DFT results

amorphous 3:1:2 indium-gallium-zinc oxide, O atom (bonded to 1 In, 1 Ga and 2 Zn at 1.88 to 2.35 Å), defect-free, quenched sample 7 by r2SCAN (remark: such values missed their lab check; a learned potential made the glass) -> nuclear quadrupole coupling constant C_Q of ¹⁷O 3.15 MHz, asymmetry η_Q of the quadrupole coupling tensor 0.68
diamond cubic elemental silicon, N interstitial neighboring As on a lattice site (N_i–As_Si), charge 0, atom: N with 3 Si at 1.71 to 1.80 Å, part of the defect by PBEsol ΔSCF on r2SCAN geometries (remark: such values missed their lab check; one k-point can split like atoms by about 0.3 eV) -> N 1s binding energy minus that of nitrogen substituting for silicon in charge state -1 -0.52 eV
gas-phase reaction FeBr → Fe + Br by ωB97M(2)//PBE0-D3(BJ) (remark: a ground state's spin is unsure) -> BDE_298 290.3 kJ/mol
the gas-phase ion-pair formation e⁻ + HfCpCl → HfCp⁺ + Cl⁻ + e⁻ by r2SCAN-D4//ωB97X-D3(BJ) (remark: not checked against measurements; a ground state's spin is unsure) -> thermochemical onset at 0 K 7.90 eV